Task: estimate the transition-state theory on optB88-vdW//r²SCAN+rVV10 result for the reaction O-H* + MoCl5 → O-MoCl4* + HCl at a full inhibitor layer of (dimethylamino)trimethylsilane (bound by SiMe3(NMe2) + H* → SiC3H9* + C2H7N; 3.9 per nm²), less one molecule per cell, on amorphous Ta$_2$O$_5$ surface with an OH density of 4.7 nm⁻² (1.27 nm² cell, gas at 10 Pa) (remark: not checked against measurements; from a constrained structure, not a true saddle; one patch of a glass that a learned potential made; the slab has a lower form; the true top may be higher; with estimated vibrations).
Answer: Arrhenius activation energy of the surface reaction starting from the adsorbed state at 400 °C 1.34 eV, log10 of the first-order rate constant for reaction of the adsorbed species, in s⁻¹, at 400 °C 2.4 and log10 of the probability of reaction per gas-surface collision at 400 °C -10.2

Task: estimate the r²SCAN+rVV10 result for the etch step (*Si)(*SiH)2Si(OH) + H2O(g) + H2O(g) → (*SiH)2Si(OH)2 + *SiH + H2O(g) (H2O breaking the Si-Si back bond, with a second H2O as the proton's relay) on Si(110), with one H on each top Si atom (1.25 nm² cell) (remark: its k-points omit Γ, so the gap may be too wide).
Answer: vacuum-aligned HOMO level of the starting slab -5.38 eV, slab conduction band minimum (CBM) including surface states, relative to vacuum, before reaction -3.31 eV, E$_{HOMO}$ of the reacted slab (E$_{vac}$ = 0, any gas product removed) -5.26 eV and lowest unoccupied energy level of the slab relative to vacuum after the reaction step and removal of any gaseous product -3.15 eV

Task: estimate the ωB97M-V//ωB97X-D3(BJ) result for the gas-phase DEA reaction BO$_2$ + e⁻ → BO + O⁻ (remark: not checked against measurements).
Answer: 0 K thermochemical threshold energy 4.20 eV

Q: What does ωB97M-V//PBE0-D3(BJ) give for the gas-phase reaction YCp3 → YCp2 + Cp (remark: not checked against measurements)?
A: The bond strength as the dissociation enthalpy at T = 298 K is 410.6 kJ/mol, the ΔG$_{rxn}$ at 298 K and 1 bar is 343 kJ/mol, the ΔG$_{rxn}$ at 500 K and 1 bar is 297 kJ/mol and the ΔG$_{rxn}$ at 700 K and 1 bar is 253 kJ/mol.

Q: What does r²SCAN-D4//ωB97X-D3(BJ) give for the gas-phase dissociative electron attachment e⁻ + AuMe3(PMe3) → AuMe2(PMe3) + CH3⁻ (remark: not checked against measurements)?
A: The 0 K thermochemical threshold energy is 2.40 eV.

Task: estimate the ωB97M-V//r²SCAN+rVV10 result for the reaction O-H* + SiMe2(tBu)(NMe2) → O-SiMe2(tBu)* + HNMe2 (SiMe2(tBu)(NMe2) = (tert-butyl)(dimethylamino)dimethylsilane) on amorphous HfO$_2$ surface with an OH density of 6.7 nm⁻² (1.19 nm² cell) (remark: not checked against measurements; one patch of a glass that a learned potential made).
Answer: ΔE$_{rxn}$ (separated reactants → adsorbed products) -1.44 eV, energy of the separated products relative to the separated reactants -1.04 eV and ΔE$_{des}$ (gaseous product) 0.41 eV

Q: What does a collision-limit estimate on r²SCAN-D4//PBE0-D3(BJ) give for the gas-phase reaction [Mg(iBu)2]2 → 2 Mg(iBu)2 (remark: not checked against measurements)?
A: The log10 k$_∞$ (s⁻¹), upper bound, 200 °C is 7.0, the log10 k$_∞$ (s⁻¹), upper bound, 300 °C is 9.2 and the log10 k$_∞$ (s⁻¹), upper bound, 400 °C is 10.8.

Q: What does a collision-limit estimate on PBE0-D3(BJ) give for the gas-phase reaction ReCp(C2H4)(CO)2 → ReCp(C2H4)(CO) + CO (remark: not checked against measurements)?
A: The log10 k$_∞$ (s⁻¹), upper bound, 200 °C is -10.9, the log10 k$_∞$ (s⁻¹), upper bound, 300 °C is -5.9 and the log10 k$_∞$ (s⁻¹), upper bound, 400 °C is -2.3.

Task: estimate the RPBE//rev-vdW-DF2 result for the reaction TaCp(CO)4* → Ta(cyclo[CCHCHCHCH])(CO)4* + H* on Al-terminated Al3Ta(110).
Answer: transition-state energy relative to the gas-phase reactant 2.12 eV

Q: What does RPBE ΔSCF on r²SCAN+rVV10 geometries give for an O atom (bonded to H and C, and to Ru of the surface) of intact adsorbed CF3COOH on bare RuAl(110) (coverage 1.00 per nm²) (remark: not checked against measurements)?
A: The binding-energy shift ΔE$_b$ of the O 1s photoemission peak after adding the work function of the surface without adsorbates, taking O attached to H and C in gas-phase CF$_3$COOH as zero is -3.23 eV.

Task: estimate the RPBE ΔSCF on r²SCAN+rVV10 geometries result for a C atom (in C4H10AlO; bonded to 3 H and Al) of reacted AlMe2(OiPr) (split into C4H10AlO (on Rh) and CH3 (on Rh)) on adsorbate-free Rh(111) (coverage 1.01 per nm²) (remark: not checked against measurements; other products may be lower).
Answer: binding-energy shift of the C 1s photoelectron peak, vacuum-referenced by adding the adsorbate-free surface's work function, relative to C attached to 3 H and one Al in gas-phase Me2AlOiPr -1.15 eV

Task: estimate the detailed balance with unit sticking on optB88-vdW//rev-vdW-DF2 result for RuCl2(CO)3 adsorbed at the Ru/Si-terminated (110) face of CsCl-type RuSi (remark: the same calculation in rev-vdW-DF2 missed its lab check on binding energies).
Answer: desorption rate constant at 200 °C, log10(k/s⁻¹) -14.1, desorption rate constant at 300 °C, log10(k/s⁻¹) -8.4 and desorption rate constant at 400 °C, log10(k/s⁻¹) -4.5

Q: What does RPBE//rev-vdW-DF2 give for F loss from SiH$_2$F$_2$* to give SiH$_2$F* and F* on Si-terminated C49-TiSi$_2$(021) (a axis shortest, b axis longest) (remark: not checked against measurements)?
A: The reaction energy with each species adsorbed separately is -0.47 eV.

Q: What does LC-ωPBE-D3(BJ)/SMD//B3LYP-D4 with no outer waters give for the aqueous conversion of [Co(NH3)5(H2O)]²⁺ (octahedral, quartet) to [Co(NH3)5(H2O)]²⁺ (octahedral, doublet) (remark: not checked against measurements)?
A: The standard Gibbs free energy change at 25 °C is 19.1 kJ/mol.

Task: estimate the one-shot HSE06 on r²SCAN+rVV10 orbitals and geometries result for an unsupported 5-cation-layer (111) slab cleaved from ferroelectric o-Hf$_{0.5}$Zr$_{0.5}$O$_2$ (Pca21) (polar axis c, Hf and Zr in alternate planes, with 2 H2O taken up on each face and 1 × (H⁺ taken off on the positive face and H⁺ added on the negative face) per 45 Å² cell) (remark: not checked against measurements; sensitive to the arrangement of H; the k-mesh can miss a band edge).
Answer: E$_{vac}$ − E$_{CBM}$(bulk) at the positive polar face 1.17 eV and electron affinity E$_{vac}$ − E$_C$ (bulk E$_C$, surface with negative bound polarization charge) 1.23 eV

Task: estimate the ωB97X-D3(BJ) result for gaseous SiMe2(tBu)⁻ (singlet, anion of: (tert-butyl)dimethylsilicon).
Answer: vibrational zero-point energy 5.266 eV

Task: estimate the a collision-limit estimate on ωB97M(2)//PBE0-D3(BJ) result for the gas-phase reaction Ru(tBu-amd)2(CO)2 → Ru(tBu-amd)2(CO) + CO (tBu-amd: N,N'-di-tert-butylacetamidinato) (remark: not checked against measurements).
Answer: log10 k$_∞$ (s⁻¹), upper bound, 200 °C -0.9, log10 k$_∞$ (s⁻¹), upper bound, 300 °C 2.6 and log10 k$_∞$ (s⁻¹), upper bound, 400 °C 5.0

Task: estimate the HSE06 result for Cr on Al's site in α-Al2O3 [R-3c] (net spin 2 μB at charge +1 and 3 μB at charge 0) (remark: such barriers missed their lab check, and real ones can be far lower).
Answer: classical activation energy for hole capture at charge 0, from the CC diagram 0.04 eV and Marcus barrier height for hole trapping at the defect with charge 0 0.03 eV

Task: estimate the PBEsol result for anatase-phase TiO$_2$ in which tellurium replaces 1 of the titanium atoms in 16 formula units (stress-free, space group P-4m2, the ideal anatase cell's axes a ≤ b) (remark: the same calculation in r2SCAN+rVV10 missed its lab check; functionals give different space groups; the gap is narrow, which makes responses unsure).
Answer: soft-mode dielectric strength normalised to the sum over all polar phonons (E ∥ a) 0.10, fraction of the b-axis ionic permittivity due to the soft mode 0.10 and soft-mode fraction of the ionic dielectric tensor component ε$_{ion}$,cc 0.10

Task: estimate the optB88-vdW//rev-vdW-DF2 result for the reaction CO* → C* + O* on Al/Ni-terminated NiAl(110) precovered with 8.5 CO per nm² (0.94 nm² cell) (remark: the same calculation in rev-vdW-DF2 missed its lab check on clean surfaces' barriers; the surface itself rearranges; the barrier may be too high, as the path starts above the reactants' lowest state; the saddle has no imaginary mode on a rigid slab; the saddle is mainly another motion than the bond's breaking).
Answer: reverse E$_a$ relative to isolated adsorbed products 2.00 eV

Task: estimate the ωB97M-V//PBE0-D3(BJ) result for gaseous Cd(OH).
Answer: ground-state multiplicity 2

Q: What does r2SCAN give for a Zn atom (bonded to 4 O; 2.52 Å from the defect) at an O vacancy holding one H (charge -1; as H on metal; the missing O was bonded to 1 Ga and 3 Zn; nearest metals Ga at 1.7 Å, Zn at 2.0 Å, Zn at 2.7 Å, Zn at 3.1 Å and Zn at 3.2 Å) in amorphous 1:3:6 indium-gallium-zinc oxide (remark: not checked against measurements; a learned potential made the glass; it may ionize in a larger cell; metals trap two of the electrons, and in HSE06 such forms are almost never as stable as charge +1; without the cell's charged background, about 0.2 eV higher per unit of positive charge; with the core hole its sign may differ)?
A: The Zn 1s binding energy shift in the initial-state approximation, relative to the Zn mean in the pristine film is 0.16 eV and the initial-state contribution to the Zn 1s binding energy shift, referenced to the same atom with no defect present is 0.42 eV.

Q: What does r2SCAN give for a neutral vacancy on the carbon sublattice (V$_{C}$) in Ta$_2$C [P$\bar{3}$m1, no. 164] (removed C referred to the pure element) (remark: not checked against measurements)?
A: The defect formation enthalpy ΔH$_f$ is 3.59 eV.

Task: estimate the rev-vdW-DF2 result for ZnI2 [I41/acd].
Answer: shortest I-Zn interatomic distance 2.630 Å